Calculated properties

a-SiO2 with an OH site density of 4.1 sites/nm², N,N-dimethylaniline adsorbed, 1.45 nm² of surface per supercell by ωB97M-V//r²SCAN+rVV10 (remark: not checked against measurements; one patch of a glass that a learned potential made; the slab has a lower form) → molecular E_ads, negative for exothermic adsorption -1.12 eV